Calculated properties

* Hf3Al–HfO2 interface: DFT-r2SCAN (remark: a learned potential made the glass) work function of the parted electrode 3.576 eV, unrelaxed work of separation 3.465 J/m²
* crystalline HfAlC2 on amorphous HfO2 with 4.5 O/nm² between them: DFT-r2SCAN (remark: a learned potential made the glass) work function of the parted electrode 5.245 eV
* crystalline MoSc on amorphous ZrO2: DFT-r2SCAN (remark: a learned potential made the glass) work function of the parted electrode 3.290 eV, unrelaxed work of separation 4.097 J/m²
* crystalline Ti3YC4–Al2O3 interface, with 7 O/nm² at the interface: DFT-r2SCAN (remark: a learned potential made the glass) work function of the parted electrode 4.337 eV